Simulation summary

Q: What does r2SCAN+rVV10 give for WRh3As5 (P-4c2)?
A: The computed bandgap energy is 0.0 eV.

Task: estimate the HSE06 result for GaMn$_3$Cu$_2$O$_8$ (P4$_3$2$_1$2, no. 96).
Answer: computed bandgap energy 1.3 eV